Calculated properties

When RuNiAl2 [No. 123] is calculated with TPSS (remark: doubtful: it includes the strain energy of another functional's geometry), the ΔHf is -0.7 eV per atom.
We ran MACE-MPA-0 (machine-learned potential) on Zr3Si3N8 [No. 44] and found that its ΔHf is -1.0 eV per atom.
When V3Mn3Pb2 [No. 6] is calculated with DFT-PBE (remark: doubtful: it includes the strain energy of another functional's geometry), the ΔHf is 0.2 eV per atom.
When Mn3ZnN [Pm-3m] is calculated with revPBE (remark: not the ground state; doubtful: it includes the strain energy of another functional's geometry), the ΔHf is -0.3 eV per atom.
We ran DFT (LDA) on LiLa4CuO8 [No. 65] and found that its ΔHf is -3.2 eV per atom.
We ran DFT-r2SCAN on BaSc2TiO6 [No. 155] and found that its ΔHf is -3.3 eV per atom.
We ran SevenNet-l3i5 (machine-learned potential) on CrZrN2 [No. 123] and found that its ΔHf is -1.0 eV per atom.
When BaAl2ZrO6 [P4/mmm] is calculated with DFT-PBEsol (remark: doubtful: it includes the strain energy of another functional's geometry), the ΔHf is -2.9 eV per atom.
We ran PET-OMAD-S (machine-learned potential) on Ta5NbN6 [No. 174] and found that its ΔHf is -1.3 eV per atom.
When Ta2VTiSi4 [No. 25] is calculated with DFT-PBEsol, the ΔHf is -0.4 eV per atom.
We ran DFT-r2SCAN on SnWO5 [Amm2] (remark: doubtful: it includes the strain energy of another functional's geometry) and found that its ΔHf is -1.9 eV per atom.
When In2GaAlS6 [No. 146] (ordering with R3 symmetry, 12% of pairs unlike) is calculated with r2SCAN+rVV10 (remark: doubtful: it includes the strain energy of another functional's geometry), the ΔHf is -0.9 eV per atom.
When YSc4InN6 [No. 8] is calculated with DFT-PBEsol, the ΔHf is -1.6 eV per atom.
When Zn2GeSiN4 [Pc] is calculated with PET-MAD-S 1.6 (machine-learned potential), the ΔHf is -0.7 eV per atom.
When Ag5CuSn2 [No. 11] is calculated with DFT-PBE (remark: doubtful: it includes the strain energy of another functional's geometry), the ΔHf is 0.1 eV per atom.
We ran DFT-PBEsol on Tl2FBr [No. 123] and found that its ΔHf is -1.1 eV per atom.
When Hf3ZrC3P [No. 47] is calculated with DFT (LDA) (remark: doubtful: it includes the strain energy of another functional's geometry), the ΔHf is -1.0 eV per atom.
When CdHgSnTe4 [No. 82] is calculated with DFT-PBE, the ΔHf is -0.3 eV per atom.
We ran DFT (LDA) on GeBi2S4 [No. 166] (remark: doubtful: it relaxed to a cell whose proportions differ from the given one's by over 8%) and found that its ΔHf is -0.1 eV per atom.
We ran r2SCAN+rVV10 on InGaPAs [No. 25] (remark: doubtful: it includes the strain energy of another functional's geometry) and found that its ΔHf is -0.4 eV per atom.
When ordered Hg0.5Zn0.5Te [No. 186] is calculated with DFT-PBEsol, the ΔHf is -0.3 eV per atom.
When CdHgSTe [Pmm2] is calculated with DFT-PBE, the ΔHf is -0.3 eV per atom.
We ran DFT-r2SCAN on wurtzite Si0.5Ge0.5 [No. 186] and found that its ΔHf is 0.0 eV per atom.
We ran PET-OMat-S (machine-learned potential) on Pb3Sn2S7 [No. 139] and found that its ΔHf is -0.2 eV per atom.